Calculated properties

the aqueous conversion of [Cu(H2PO4)(H2O)3] (roughly tetrahedral, singlet, ligand bound by 1 phosphoryl O, protonated at phosphoryl O ×2) to [Cu(H2PO4)(H2O)] (linear, singlet, ligand bound by 1 phosphoryl O, protonated at phosphoryl O ×2), balanced by liquid water; ligand, in any protonation state: phosphate by r2SCAN-D4/SMD//B3LYP-D4 with no outer waters (remark: not checked against measurements) → ΔG° at 25 °C -8.0 kJ mol⁻¹
aqueous conversion of [TeO2(OH)4]²⁻ (octahedral, singlet) to [TeO4]²⁻ (tetrahedral, singlet), liquid water as the balancing species by PBE0-D3(BJ)/SMD//B3LYP-D4 with no outer waters (remark: not checked against measurements) → ΔG° at 25 °C -17.0 kJ mol⁻¹
the aqueous conversion of [VO(C2O4)(OH)(H2O)2] (octahedral, singlet, ligand bound by 2 carboxyl O) to [VO2(C2HO4)(H2O)2] (octahedral, singlet, ligand bound by 2 carboxyl O, protonated at carboxyl O), balanced by liquid water; ligand, in any protonation state: oxalate by ωB97M-V/SMD//B3LYP-D4 with 12 explicit outer waters and a learned potential's vibrations (remark: not checked against measurements; unsure by about 10 kJ/mol) → ΔG° at 25 °C 19.0 kJ mol⁻¹
aqueous conversion of [RuF4(OH)2]²⁻ (octahedral, triplet) to [RuF4(OH)2]²⁻ (octahedral, singlet) by LC-ωPBE-D3(BJ)/SMD//B3LYP-D4 with no outer waters (remark: not checked against measurements) → ΔG° at 25 °C 86.0 kJ mol⁻¹